Calculated properties

Q: What does r2SCAN meta-GGA give for CdMg2P2 (P-3m1)?
A: The averaged effective mass of the heavier carrier type (electron or hole) is 0.58 m_e.

Task: estimate the r2SCAN+rVV10 result for wurtzite aluminum antimonide (P6_3mc).
Answer: averaged effective mass of the heavier carrier type (electron or hole) 0.57 m_e

Task: estimate the r2SCAN meta-GGA result for ScCuSrSe3 (Cmcm).
Answer: averaged effective mass of the heavier carrier type (electron or hole) 0.78 m_e

Task: estimate the r2SCAN meta-GGA result for LuY(BO3)2 (R-3).
Answer: averaged effective mass of the heavier carrier type (electron or hole) 1.80 m_e and heavier-to-lighter carrier mean effective mass ratio 1.52

Task: estimate the r2SCAN meta-GGA result for AgNa2SbS3 (Cm).
Answer: averaged effective mass of the heavier carrier type (electron or hole) 0.88 m_e and heavier-to-lighter carrier mean effective mass ratio 1.44

Q: What does r2SCAN meta-GGA give for Ni3Ta2S8 (Pbam)?
A: The averaged effective mass of the heavier carrier type (electron or hole) is 2.63 m_e.

Q: What does r2SCAN+rVV10 give for potassium calcium iodide (KCaI3) (Cmcm)?
A: The averaged effective mass of the heavier carrier type (electron or hole) is 1.69 m_e and the heavier-to-lighter carrier mean effective mass ratio is 2.50.

Task: estimate the r2SCAN+rVV10 result for lithium hafnate (Li2HfO3) (C2/m).
Answer: averaged effective mass of the heavier carrier type (electron or hole) 2.08 m_e and heavier-to-lighter carrier mean effective mass ratio 2.17

Q: What does r2SCAN meta-GGA give for Ba2Tl2O5 (Pnma)?
A: The averaged effective mass of the heavier carrier type (electron or hole) is 1.06 m_e.

Q: What does r2SCAN meta-GGA give for Cu2CdSiSe4 (Pmn21)?
A: The averaged effective mass of the heavier carrier type (electron or hole) is 0.83 m_e.

Q: What does r2SCAN+rVV10 give for ZnSiSb2 (I-42d)?
A: The averaged effective mass of the heavier carrier type (electron or hole) is 0.27 m_e.

Task: estimate the r2SCAN meta-GGA result for potassium thioantimonite (K3SbS3) (R3m).
Answer: averaged effective mass of the heavier carrier type (electron or hole) 4.90 m_e and heavier-to-lighter carrier mean effective mass ratio 4.52